* Au2Zn3Sn2 [P63/mmc], Ga substituting for Au (11-fold site), 1 in 12: PBEsol average DOS within approximately ±0.4 eV of the Fermi level 0.327 states/eV per atom